First-principles data

When Sn2Au3Sb2 (space group C2/m) is calculated with PBEsol, the average DOS within approximately ±0.2 eV of the Fermi level is 0.412 states/eV per atom.
We ran r2SCAN on Al6GaP2As5 (space group Imm2) and found that its lattice parameter a is 3.973 angstrom, its lattice constant b is 3.973 angstrom and its length of lattice vector c is 39.31 angstrom.
We ran vdW-DF3-opt2 on a neutral gallium-on-arsenic antisite (GaAs) in Ga4NP2As (space group P3m1) (32-atom simulation cell) and found that its average DOS within approximately ±0.4 eV of the Fermi level is 0.072 states/eV per atom.
When the (100) surface of Ba2TaS2Se2 (space group I4/mmm) (9.5 Å film) is calculated with HSE06 (remark: doubtful), the work function φ is 3.09 eV.
When bismuth-site tin (SnBi) in a sheet of In2Bi2Sb2Te9 (1 out of 4) is calculated with PBEsol, the work function φ is 4.95 eV.
When a neutral copper self-interstitial (Cu_i) in Cu2Mg2Ca (space group I4/mmm) (25-atom simulation cell) is calculated with r2SCAN+D3(BJ), the average DOS within approximately ±0.4 eV of the Fermi level is 0.437 states/eV per atom.
We ran BEEF-vdW on palladium-site gold (AuPd) in Sn5Pd (space group Fmmm) (1 out of 4) (remark: doubtful: it includes the strain energy of another functional's geometry) and found that its energy of substitution is 0.77 eV.
We ran AM05 on Sn2Au3Ge2 (space group C2/m) (remark: doubtful: it includes the strain energy of another functional's geometry) and found that its E_f is 0.05 eV/atom.
When a (1 0 0)-oriented surface of lanthanum cobalt phosphide oxide (LaCoPO) (space group P4/nmm) (slab thickness = 5.8 Å) is calculated with LDA, the magnetization M is 0.00 μB/atom.
We ran LDA on iridium-site silver (AgIr) in Ir2Mg2Si (space group C2/m) (1 out of 12) (remark: doubtful: it includes the strain energy of another functional's geometry) and found that its energy of substitution is 1.68 eV.
When the (100) surface of Sc2PdSi2 (space group P4/mbm) (12.6 Å film) is calculated with PBEsol, the work function φ is 3.68 eV.
When TiMgLi2O4 (space group I-4m2) is calculated with WC (remark: doubtful), the average electron effective mass is 0.73 mₑ.
We ran PBEsol on a neutral cobalt-on-rhodium antisite (CoRh) in Co3Rh3MoTa (space group P-6m2) (24-atom simulation cell) (remark: doubtful) and found that its net spin magnetization integrated over the cell is 2.546 Bohr magnetons.
When magnesium-site bismuth (BiMg) (site 2 of 2) in TiMgSiO5 (space group P1) (1 out of 4) is calculated with vdW-DF-C09, the theoretical largest gap near EF is 3.040 eV and the theoretical gap between the highest occupied and lowest unoccupied levels is 0.000 eV.
When GaInB2As3Sb (space group P1) is calculated with r2SCAN, the reflectivity R(λ = 589 nm) is 37.91 %, the n at 589 nm is 4.112, the extinction coefficient at 589 nm is 0.596, the n at 193 nm is 1.318 and the extinction coefficient at 193 nm is 2.749.
We ran r2SCAN on Fe substituting for Al in CuAl2O4 (space group I41/amd) (1 in 8) (remark: doubtful: it includes the strain energy of another functional's geometry) and found that its energy of substitution is 4.17 eV.
We ran r2SCAN+SOC on Ti4Ta3NbC8 (space group P-1) and found that its average DOS within approximately ±0.4 eV of the Fermi level is 0.288 states/eV per atom.
When a neutral vacancy on the platinum sublattice (VPt) (next to 6 Se) in Pt2Sn2S3Se5 (space group P3m1) (48-atom simulation cell) is calculated with rVV10, the average DOS within approximately ±0.4 eV of the Fermi level is 0.277 states/eV per atom.
When the ZnCd2BeS4 (11-20) surface (space group R3m) (slab thickness = 9.6 Å) is calculated with PET-OMat-S (machine-learned potential), the γ_surf is 0.19 J m-2.
When ScPdSn (space group P-62m) is calculated with PBEsol, the reflectivity R(λ = 589 nm) is 53.38 %, the n at 589 nm is 3.829, the extinction coefficient at 589 nm is 3.088, the n at 193 nm is 1.237 and the extinction coefficient at 193 nm is 2.193.
We ran RS-DDH on selenium-site phosphorus (PSe) (site 1 of 4) in 4M-yttrium selenide fluoride (12.5% P doping) and found that its theoretical largest gap near EF is 1.717 eV and its theoretical gap between the highest occupied and lowest unoccupied levels is 0.000 eV.
We ran PBEsol on Y4LaP5 (space group Immm) and found that its E_f is -1.64 eV/atom.
We ran PET-OMAD-S (machine-learned potential) on the (010) surface of InAl4As3Sb2 (space group Imm2) (6.3 Å film) and found that its γ_surf is 0.66 J m-2.
When a neutral vacancy on the nitrogen sublattice (VN) (site 2 of 6) in MoW5N6 (space group P3m1) (48-atom simulation cell) is calculated with PBEsol, the average DOS within approximately ±0.4 eV of the Fermi level is 0.659 states/eV per atom.
When titanium-site hafnium (HfTi) in GaZn2Ir4Ti (space group P4/mmm) (1 out of 4) is calculated with SOGGA, the average DOS within approximately ±0.4 eV of the Fermi level is 0.202 states/eV per atom.
We ran PBEsol on Ta4Mg2Se3S5 (space group Pm) (remark: doubtful: the gap is so narrow that the bands may be inverted) and found that its average electron effective mass is 0.63 mₑ.
When the (100) surface of CaCo2Si2 (space group I4/mmm) (11.5 Å film) is calculated with r2SCAN, the average DOS within approximately ±0.2 eV of the Fermi level is 0.557 states/eV per atom.
We ran HSE06 on the CoTi5 (10-10) surface (space group P6_3/mmc) (slab thickness = 4.7 Å) and found that its theoretical VBM–CBM gap is 0.00 eV.
When VSb3Se8 (space group R-3m) is calculated with LDA, the magnetization M is 0.08 μB/atom.
We ran TASK on the (110) surface of MgAuIn (space group F-43m) (11.4 Å film) and found that its work function φ is 3.74 eV.
We ran r2SCAN on hafnium-site yttrium (YHf) in Al5Cr2Hf (space group C2/m) (1 out of 4) and found that its average DOS within approximately ±0.4 eV of the Fermi level is 0.387 states/eV per atom, its spin polarisation in the vicinity of the Fermi level is -10.77 %, its net spin magnetization integrated over the cell is 26.09 Bohr magnetons and its maximum atom-resolved spin moment is 3.280 Bohr magnetons.
When Ge3C2 (space group I-4m2) is calculated with GFN1-xTB (tight binding), the average DOS within approximately ±0.4 eV of the Fermi level is 0.036 states/eV per atom.